Crystal, Theory, d(Ta-Cl) to the leaving ligand in the reactant [Å], Total Wiberg-Mayer bond order to the leaving ligand, Relaxed force constant of the bond that breaks [N/m], net charge on the dissociating ligand in the undissociated reactant from Bader analysis [e], Electronic bond dissociation energy without fragment relaxation [kJ mol⁻¹]
the gas-phase reaction TaCl4I → TaCl3I + Cl, PBE0-D3(BJ), 2.311, 0.96, 224, -0.55, 425
gas-phase reaction TaCl(NMe2)4 → Ta(NMe2)4 + Cl, PBE0-D3(BJ), 2.459, 0.61, 131, -0.72, 544
gas-phase reaction TaCl4(NEt2) → TaCl3(NEt2) + Cl, PBE0-D3(BJ), 2.338, 0.87, 192, -0.59, 471
gas-phase reaction TaCl2(OH)3 → TaCl(OH)3 + Cl, PBE0-D3(BJ), 2.398, 0.74, 162, -0.67, 517
gas-phase reaction TaF3Cl2 → TaF3Cl + Cl, PBE0-D3(BJ), 2.264, 1.06, 267, -0.52, 469